DFT results

| crystal | symmetry | functional | remark | highest phonon wavenumber at q = 0 (without LO–TO splitting) [1/cm] |
|---|---|---|---|---|
| Hf3NbCN3 | P4/mmm | MACE-MPA-0 (machine-learned potential) | without LO-TO splitting | 522 |